formula  case  method  remark  result
cubic In2O3  vacancy–molybdenum defect pair (Va_In–Mo_In), 6-fold O-coordinated In site (mean distance 2.18 Å) and 6-fold O-coordinated In site (mean distance 2.19 Å), total magnetic moment 1 μB for q = +1 and 0 μB for q = 0  DD-r2SCAN  one charge is never the lowest (negative U); such values missed their lab check  vertical photoluminescence energy for electron capture at charge +1 0.68 eV; Franck-Condon photoionization energy for electron release from charge 0 3.03 eV
chlorinated α-Al2O3(0001) (5.1 terminal Cl/nm², 5.1 bridging OH/nm²)  C atom (in C4H10AlO; bonded to H, O and 2 C) of the adsorbed product of the step O-H* + AlMe2(OiPr) → O-AlMe(OiPr)* + CH4, adsorption density 0.73 nm⁻²  r2SCAN ΔSCF on r2SCAN+rVV10 geometries  not checked against measurements; the product may have lower forms  C 1s core-level shift (CLS) referenced to the C atom with H, O and 2 C neighbors in gas-phase Al(CH3)2(OiPr) 1.05 eV; initial-state part of the C 1s shift (relative to C bonded to H, O and 2 C in gaseous AlMe2(OiPr)) 1.97 eV; final-state effect on the C 1s binding-energy shift with respect to C bonded to H, O and 2 C in gaseous dimethylaluminum isopropoxide -0.92 eV
GaN(0001), with OH on three in four of the top Ga atoms and H2O on the rest  reaction O-H* + WF6 → O-WF5* + HF (first ligand exchange), 1.05 nm² cell  transition-state theory on ωB97M-V//r2SCAN+rVV10  r2SCAN+rVV10 missed its lab check on barriers; a higher saddle may lie on the way; other bonds change too; the polar slab has an unscreened field  decadic logarithm of the rate per available site in 1/s, from the gas phase over the barrier, at 1 Torr and 400 °C 3.9; log10 of the surface reaction rate constant in s⁻¹, starting from the adsorbed state, at 100 °C 1.0; log10 of the surface reaction rate constant in s⁻¹, starting from the adsorbed state, at 200 °C 3.8; log10 of the surface reaction rate constant in s⁻¹, starting from the adsorbed state, at 300 °C 5.6; log10 of the surface reaction rate constant in s⁻¹, starting from the adsorbed state, at 400 °C 6.8
Si0.5Ge0.5(100)-p(2×2) (clean, asymmetric-dimer model)  Cl atom (bonded to Ta; Cl-Ta 2.25 Å) of intact adsorbed TaCl5, adsorption density 0.82 nm⁻²  r2SCAN on r2SCAN+rVV10 geometries  one random arrangement of the alloy; partly dissociated, with a bond stretched by over 18%; less sure, as electrons probably drifted into a level that the hole pulls down  final-state Bader charge of Cl, including the core-hole charge 0.10 e; number of electrons gained by the adsorbate on core-hole formation from Bader analysis, which overestimates the charge transfer 0.38